Calculated properties

Calculations on gaseous AlCl2(OPh) (name: dichloro(phenoxo)aluminium) with binary-encounter-Bethe (BEB) theory on Hartree-Fock orbitals with an ωB97M-V threshold (remark: this method missed its lab check) yield a maximum total electron-impact ionization cross section of 21.5 Å².

Calculations on gaseous Nb(O)Et3 (name: triethyloxoniobium) with binary-encounter-Bethe (BEB) theory on G0W0 levels//ωB97X-D3(BJ) (remark: not checked against measurements) yield a maximum total electron-impact ionization cross section of 25.4 Å² and an incident electron energy at maximum ionization cross section of 73 eV.

With binary-encounter-Bethe (BEB) theory on G0W0 levels//ωB97X-D3(BJ), we obtain for gaseous Rh(CO)3(NO) (name: tricarbonyl(nitrosyl)rhodium) (remark: not checked against measurements) a maximum total electron-impact ionization cross section of 18.0 Å² and an incident electron energy at maximum ionization cross section of 90 eV.

Calculations on gaseous IrOF4 (name: tetrafluorooxoiridium) with binary-encounter-Bethe (BEB) theory on G0W0 levels//ωB97X-D3(BJ) (remark: not checked against measurements) yield a maximum total electron-impact ionization cross section of 10.8 Å² and an incident electron energy at maximum ionization cross section of 112 eV.